DFT results

mercury magnesium sulfide (HgMgS2) [P3m1], under uniaxial strain of +2% in the [0001] direction
functional: r²SCAN
calculated Eg^dir: 1.153 eV

indium gallium aluminum nitride (In2GaAlN4) [P3m1], under uniaxial strain of +1.2% in the [0001] direction
functional: GGA-PBEsol
effective mass of electrons: 0.08 m_0

Na2BiSbO6 [R3]
functional: MACE-MPA-0 (machine-learned potential)
lowest ω_opt(Γ) (< 0 if imaginary): 115.4 cm^-1

ZnSiN2 [P-6m2]
functional: PBEsol+D3(BJ)
V/N: 11 Å3/atom